Calculated properties

* Sc6AsS5 in C2/m: vdW-DF2 D(E) averaged from about 0.4 eV below to about 0.4 eV above EF 0.545 states/eV per atom
* GaZn2Ir4Mg in P4/mmm, Si incorporated on the Ga sublattice (Si_Ga), 1 of 4 replaced: GGA-PBEsol D(E) averaged from about 0.4 eV below to about 0.4 eV above EF 0.520 states/eV per atom
* CuNi3Ca2Si2 in P3m1, neutral Si vacancy (V_Si) (next to 3 Cu and 3 Ni), 32 atoms/cell: r²SCAN+rVV10 D(E) averaged from about 0.4 eV below to about 0.4 eV above EF 0.509 states/eV per atom
* SnPt5Sb in P4/mmm: HISS D(E) averaged from about 0.4 eV below to about 0.4 eV above EF 0.281 states/eV per atom